Calculated properties

4H-SiC [P63mc, hexagonal], As-O pair (As_{Si}–O_{i}), 4H polytype, charge 0, spin 1/2, on the quasi-cubic site of Si, about C1 symmetry, nucleus: Si with 1 O at 1.63 Å and 3 C at 1.85 to 1.87 Å, with the most spin | HSE06 (remark: this charge is never the stable one; probably depends on the cell's size; the isotropic part lacks core polarization) | principal ²⁹Si hyperfine value (smallest in size) -92.2 MHz | principal ²⁹Si hyperfine value (middle in size) -92.6 MHz | principal ²⁹Si hyperfine value (largest in size) -150 MHz
a 3-atom Ru cluster on bare C54-TiSi2(001), lowest form found, including any reaction with the surface | r2SCAN+rVV10 (remark: this method missed its lab check; may include a change of the surface itself; it reacts with the surface, and a lower structure may well be missing; the thin slab distorts; the surface is metastable, as it has a lower form) | binding energy per atom against isolated adatoms (positive if bound) -0.56 eV | energy per atom relative to the bulk metal -0.23 eV | binding energy per atom against free atoms (positive if bound) 6.90 eV
dissociation step *CCHCH2CHCCCH2CO → *CH2CCCHCH2CHC + *CO on the (111) facet of Ir | rev-vdW-DF2 (remark: not checked against measurements) | reaction energy (each species adsorbed separately) -0.54 eV
amorphous phase of In-Ga-Zn-O with 2:1:2 cation stoichiometry, O atom (bonded to 2 In and 2 Zn; 2.80 Å from the defect) (the higher in coupling of 2 such) at an O vacancy (charge +2; the missing O was bonded to 1 Ga and 3 Zn; nearest metals Ga at 1.8 Å, Zn at 2.0 Å, Zn at 2.2 Å, Zn at 2.7 Å and In at 3.6 Å) | LAK on r2SCAN geometries (remark: such values missed their lab check; a learned potential made the glass) | quadrupole coupling C_Q of ¹⁷O 3.32 MHz
Si0.5Ge0.5(100)-(2×1) with the dangling bond of every dimer atom saturated by one H, reacted Sn(NMe2)4 (split into C6H18N3Sn (on Ge) and C2H6N (on Si)), surface coverage 0.82 nm⁻² | r2SCAN on r2SCAN+rVV10 geometries (remark: one random arrangement of the alloy; other products may be lower) | shift of the vacuum level by the adsorbate (relative to the adsorbate-free surface) -0.30 eV
amorphous InGaZnO4 of low density (5.53 g/cm³), In atom (with a share of the trapped electrons; neighbours O at 2.15, 2.16, 2.21 and 2.23 Å; nearest metal In at 2.89 Å; 2.04 Å from the defect) at an O vacancy (charge 0; the missing O was bonded to 2 In and 1 Ga; nearest metals In at 1.9 Å, In at 2.0 Å, Ga at 2.9 Å, Zn at 3.9 Å and Zn at 4.0 Å) | r2SCAN ΔSCF (remark: not checked against measurements; a learned potential made the glass) | core-level In 3d binding-energy shift (relative to its element's mean in the defect-free film) -0.29 eV
cluster of 4 Mg atoms on a WSe2 monolayer, lowest-energy geometry found, no chemical reaction with the support | PBEsol (remark: the same calculation in r2SCAN+rVV10 missed its lab check) | binding energy per atom against isolated adatoms (positive if bound) 0.38 eV | energy per atom relative to the bulk metal 1.03 eV | binding energy per atom against free atoms (positive if bound) 0.68 eV | energy to split into adsorbed clusters of 2 and 2 atoms 0.81 eV
wurtzite Al0.75Sc0.25N with 12.5% B on the cation sublattice, cell relaxed to zero stress, single Al30Sc12B6N48 SQS, all units switched together via the layered hexagonal phase | r2SCAN+rVV10 (remark: not checked against measurements) | switching barrier 179.9 meV per formula unit | energy of the reversed state relative to the start, with the dopants left in place 16.7 meV per formula unit
gas-phase ion-pair formation e⁻ + Al(OEt)3 → Al(OEt)2⁻ + OEt⁺ (rearranged) + e⁻ | PBE0-D3(BJ)//ωB97X-D3(BJ) (remark: not checked against measurements) | thermochemical threshold energy at 0 K 9.56 eV
gas-phase dissociative electron attachment e⁻ + SnMe3(SiMe3) → SnMe3⁻ + SiMe3 | B2GP-PLYP-D3(BJ)//ωB97X-D3(BJ) (remark: not checked against measurements) | thermochemical threshold energy at 0 K 1.42 eV
α-cristobalite SiO2(101) with 4.9 Q3 silanols (single Si-OH) per nm², reaction O-SiHCl2* + H2O + H2O → O-SiHCl(OH)* + HCl + H2O (co-reactant's ligand exchange; following O-H* + SiHCl3 → O-SiHCl2* + HCl; the grafted Si is bonded to one O of the surface), 1.63 nm² supercell | rev-vdW-DF2//r2SCAN+rVV10 (remark: not checked against measurements) | co-adsorption energy of both molecules before reaction (negative if bound) -1.22 eV | reaction energy (from the separated reactants to the separated products) -0.33 eV | reaction energy (from the separated reactants to the separated products, at the best site found) -0.37 eV | reaction energy (from the separated reactants to the adsorbed products, before desorption) -1.15 eV | desorption energy of both gaseous products 0.82 eV
RhAl [Pm-3m, cubic], unsupported Ø 0.44 nm nanowire with [111] axial orientation, made, Al3Rh3 per period, 6 atoms in total | r2SCAN (remark: this method missed its lab check on elements' work functions; magnetic here, unlike the bulk, perhaps spuriously) | work function 4.70 eV
reaction cyclo[C(C(C)2)CHCHC(CH2)CHCH]* → cyclo[C(CC)CHCHC(CH2)CHCH]* + C* on Ru(0001) | r2SCAN+rVV10//rev-vdW-DF2 (remark: the same calculation in rev-vdW-DF2 missed its lab check) | activation barrier from the adsorbed reactant 1.06 eV
free pair of neutral helium and chromium atoms, collision treated classically, repulsive wall only, lowest state found, as a function of relative translational energy | scalar-relativistic r2SCAN (remark: not checked against measurements) | momentum-transfer cross section (at 100 eV) 1.23 Å² | momentum-transfer cross section (at 300 eV) 0.571 Å² | momentum-transfer cross section (at 1000 eV) 0.220 Å² | momentum-transfer cross section (at 3000 eV) 0.0722 Å²
free pair of neutral phosphorus and iron atoms, state: lowest found, energy reference: free atoms | scalar-relativistic r2SCAN (remark: not checked against measurements) | interaction energy (1.8 Å apart) -1.874 eV | interaction energy (2 Å apart) -2.569 eV
amorphous Al2O3 with 7.2×10¹⁴ OH/cm², BCl3 adsorbed, 10 Pa gas pressure, 1.11 nm² cell | transition-state theory on r2SCAN+rVV10 (remark: not checked against measurements; includes a surface proton's move; one patch of a glass that a learned potential made; the slab has a lower form) | log10 of the equilibrium fractional coverage by the intact molecule, ignoring reactions (250 °C) 0.0